DFT results

additional Cl atom in a-Ta$_2$N, in one cell, at the highest saddle of the easiest endless path, with nearby atoms Ta 2.33, Ta 2.45, Ta 2.54, N 2.55, N 2.59, Ta 2.77, Ta 2.79 Å away by r2SCAN meta-GGA (remark: a learned potential made the glass) → imaginary vibrational frequency of Cl in the fixed host (lowest of three modes) 82 cm⁻¹, partial-Hessian vibrational frequency (only the Cl atom displaced, middle of three modes) 312 cm⁻¹, wavenumber of the highest of three localised chlorine modes in a rigid host 390 cm⁻¹